Computed values

Within r2SCAN with independent particles and r2SCAN's gap, at 589 nm, Cs2HfF6 in P-3m1 (gap: own, wavelength: 589, thickness: 500) is found to have a real part of the refractive index at 589 nm (provided the direct gap exceeds the photon energy) of 1.56 and a refractive-index anisotropy Δn at 589 nm (when below the direct energy gap) of 0.019. Within r²SCAN, Ag3HgAsO4 in P1 is found to have a mean effective mass m* of the heavier charge carrier of 1.46 mₑ. Within r2SCAN+rVV10, BaSb2Se4 in P21/c is found to have a calculated E_g of 1.29 eV. Within phonons alone in PBEsol, at 300 K, HfTaC2 in R-3m is found to have an electron mean free path at room temperature of 7.3 nm. Within r2SCAN+rVV10, K2Au2S3 in Cmcm is found to have a net magnetic moment μ of 0.00 μB/atom. Li13Cu4Cl9 in Cmmm was studied in rev-vdW-DF2, where its volumetric mass density equals 2.64 g/cm3 and its electronic density of states at the Fermi level N(E_F) equals 0.10 per eV per atom. Within r²SCAN, Nb2Pt3Sn3 in R3m is found to have a formation energy of -0.43 eV per atom. Within r2SCAN+rVV10, Tl2Sb2S in P31m is found to have a mean atomic volume of 31.7 Å³/atom. γ-phosphorus(V) nitride was studied in strained cells' stresses (r2SCAN), where its longitudinal (P-wave) modulus fed into AMSET equals 318 GPa. Within r2SCAN with spin-orbit coupling, AuHgPb in F-43m is found to have a mean spin-splitting energy ⟨ΔE⟩ at E_F (r²SCAN) of 126 meV. Tl2MnTcCl6 in C2/m was studied in HSE, where its calculated smallest direct gap equals 1.78 eV. Within r²SCAN, Pd3ZnIn2 in P4/mmm is found to have a total solar absorptance of a smooth, flat surface of 27 %, a plasmonic quality factor −ε_1/ε_2 at 633 nm of 1.92, a reflectivity R(λ = 633 nm) of 74 %, a light transmittance τ_v of a layer of thickness 10 nm under daylight illumination of 59 %, a reflectance difference between polarizations at 633 nm of 5 points and an ω_p,mid/ω_p,max (principal values) of 1. BiInS2Cl2 in P2_1/m was studied in r²SCAN, where its electron DOS mass equals 0.43 mₑ, its smallest principal electron effective mass from r2SCAN equals 0.25 mₑ, its electron effective mass in the heaviest direction equals 0.89 mₑ, its energy separation to the next conduction band at the CBM equals 0.64 eV, its hole DOS mass equals 5.96 mₑ and its minimum eigenvalue of the hole effective-mass tensor equals 1.48 mₑ. Within HSE, Mg4ScPS4 in Cm is found to have a formation energy of -1.57 eV per atom. lithium hexafluoroarsenate(V) in Fm-3m was studied in r²SCAN, where its formation energy equals -2.55 eV per atom. Within r²SCAN, CaIn2P2 in P-3m1 is found to have an electron band mass of 0.34 mₑ.